Formula  Case  Theory  Remark  IR intensity per cell with the field normal to the surface [km/mol]
α-cristobalite SiO₂(101) surface with 4.9 single silanol groups per nm²  band of the O-H stretch of OH bonded to Si (one mode per cell) at the reacting site after the step Hf-O-H* + ZnEt2 → Hf-O-ZnEt* + C2H6 (earlier: HfCl4 binds at O-H and loses Cl as HCl, then H2O replaces the grafted group's Cl with OH, releasing HCl (three times)), 1.6 nm² cell  rev-vdW-DF2  not checked against measurements; the product may have lower forms  2.6